Formula	Symmetry	Case	Functional	Remark	Result
Zr3S	P1	neutral interstitial Ar atom (Ar_i), 32-atom cell, S-rich	GGA-PBEsol	-	formation energy 6.51 eV
ScPd2Pb	Fm-3m	-	HSE06	-	calculated band gap 0.00 eV
NbMo2S2Se4	Cm	2D slab, 1 layer	LDA	doubtful: it includes the strain energy of another functional's geometry	formation energy -0.84 eV/atom
MgZr6Al	P4/mmm	Mn on the Mg site (MnMg), 1 in 4	BEEF-vdW	-	density of states within about 0.4 eV of the Fermi level 1.029 states/eV per atom; spin polarisation near the Fermi level -0.44 %; largest spin moment on one atom 3.722 μB
KGaPH	P3m1	-	GGA-PBEsol	-	bulk modulus 39 GPa
MgCd4Zn3S8	Pm	Hg on the Cd site (HgCd) (site 3 of 4), 1 in 8	rMS-RPBEl	doubtful: it includes the strain energy of another functional's geometry	substitution energy 1.03 eV
Mg2LaZn2	-	(100) film, about 9 Å thick (on the ordered crystal's own axes)	LDA	-	work function 3.53 eV
CsRbTe3	Cmc21	-	HSE06	doubtful	hole mass (harmonic mean over directions) 1.321 m_e
Al3AsSb2	I-4m2	-	GGA-PBEsol	-	lowest optical phonon at the zone centre (negative if imaginary) 59.27 cm⁻¹
Nb2Sn2Te5SSe2	Cm	-	rev-vdW-DF2	-	density of states within about 0.4 eV of the Fermi level 0.409 states/eV per atom
LaY5Bi6	C2/m	-	GGA-PBEsol	-	elastic Debye temperature 207.4 K
Sr2Au3Al	Pmm2	-	PET-OMAD-S (machine-learned potential)	-	shear modulus (Hill average) 19.69 GPa; Young's modulus (Hill average) 52.53 GPa; Poisson's ratio (Hill average) 0.334; longitudinal speed of sound in a polycrystal 2.980 km/s; transverse speed of sound in a polycrystal 1.488 km/s; elastic Debye temperature 170.7 K
Fr4Na3LiTe4	I-42m	-	PET-MAD-S 1.6 (machine-learned potential)	-	bulk modulus 13 GPa
Mg2Al2Te2Se3	C2/m	-	BEEF-vdW	-	volume 27.1 Å³/atom
La2IrPd (110) surface	Fm-3m	5.0 Å film	r2SCAN+SOC	-	density of states within about 0.2 eV of the Fermi level 0.609 states/eV per atom
EuZn2Sn2	P4/nmm	(100) surface, 4.5 Å film	HISS	-	net magnetic moment 1.44 μB/atom
ZrTi3Pt4Pd8	I4/mmm	-	r²SCAN	-	density 12.78 g/cm³; mean distance to the nearest neighbour 2.736 Å; lattice constant a 7.802 Å; lattice constant c 7.968 Å; mean distance from Zr to its 12 nearest neighbours 2.804 Å; mean distance from Ti to its 12 nearest neighbours 2.770 Å
K2TeBr4I2	C2/m	neutral I-on-Te antisite (ITe), 36-atom cell	DD-PBE0	-	calculated widest gap near the Fermi level 1.695 eV; calculated gap between filled and empty levels 1.695 eV; net spin moment of the cell 1 μB; largest spin moment on one atom 0.329 μB
Co2GaGe	Fm-3m	-	r2SCAN+rVV10	-	density of states within about 0.4 eV of the Fermi level 0.333 states/eV per atom; spin polarisation near the Fermi level 22.81 %; largest spin moment on one atom 0.803 μB
Ba3SrMg8	P3m1	K on the Ba site (KBa) (next to 3 Ba, 12 Mg and 1 Sr), 1 in 9	r²SCAN	-	substitution energy 0.74 eV
Ni3AuBi8 (0001) surface	R-3	11.2 Å film	GGA-PBEsol	doubtful: the cells may differ in a second way, such as a distortion that only some of them made, so their differences needn't come from the stated change	work function 4.08 eV
BeHgS2	R3m	(11-20) surface, 3.7 Å film	LDA	-	ionization energy 6.37 eV
W3ReS7Se	P3m1	F on the S site (FS) (site 7 of 7), 1 in 21	HISS	-	density of states within about 0.4 eV of the Fermi level 0.221 states/eV per atom
Cd3HgS2Se2	R3m	(11-20) surface, 4.2 Å film	LDA	-	electron affinity 4.14 eV